Calculations on NiCdSn8 (C222) with r²SCAN yield a D(E) averaged from about 0.2 eV below to about 0.2 eV above EF of 0.446 states/eV per atom.
Calculations on CdZn2In2O6 (R3m) with SevenNet-0 (machine-learned potential) (remark: without LO-TO splitting) yield a top zone-centre optical mode of 613 1/cm.
Calculations on Ni4Cd3Ge3 (P2/m) with r²SCAN yield a D(E) averaged from about 0.2 eV below to about 0.2 eV above EF of 0.329 states/eV per atom.
With PBEsol, we obtain for BiScAl2O6 (I-42m) (at 8 GPa) a volume change of -3.564 %.
With PBEsol, we obtain for GeSi7 (R3) (+3.38% shear strain between [1-100] and [0001]) a mean nearest-neighbour (NN) spacing of 2.354 Å, a shortest Ge–neighbor distance in the first coordination shell of 2.406 Å and a longest Ge bond length in the first coordination shell of 2.430 Å.
Calculations on Ga4Te3Se (P3m1) (+3% uniaxial strain along [0001], other dimensions held) with r²SCAN yield a harmonic mean of the directional hole effective masses of 0.340 mₑ.
With PBE+U, we obtain for Cr2Mn2Sb2O9 (P-3c1) a largest atomic spin magnetic moment of 4.590 μ_B.
With r²SCAN, we obtain for Re2MoO9 (P4/mmm) (-3% uniaxial strain along [110]) a volume per atom of 13 Å³ per atom.